First-principles data

When IrO$_{4}$W (space group I4$_{1}$md) is calculated with CHGNet 0.3.0 (machine-learned potential), the volume is 11.6 A^3/atom.
We ran DFT-PBEsol on Mg$_{2}$PbSe$_{2}$SnTe$_{2}$ (space group P3m1) and found that its volume is 30.8 A^3/atom.